DFT results

A sheet of 3R-MoSSe in R3m (2 layers) was studied in r2SCAN+rVV10, where its calculated Eg (direct) equals 1.238 eV.
Within PET-MAD-S 1.6 (machine-learned potential), the (100) face of monoclinic ordered Sc0.8In0.2N in No. 12 (thickness t = 4.6 Å) is found to have a surface energy per unit area of 3.6 J/m².
The (100) face of tetragonal ordered Zr0.5Ti0.5O2 in No. 119 (thickness t = 5.8 Å) was studied in LDA+U, where its electron affinity (EA) equals 4.0 eV.
Within GGA-PBE, tetragonal SnKO3 in No. 99 (remark: doubtful) is found to have a near-Fermi-level density of states (DOS, window half-width ≈ 0.4 eV) of 0.751 states/eV per atom.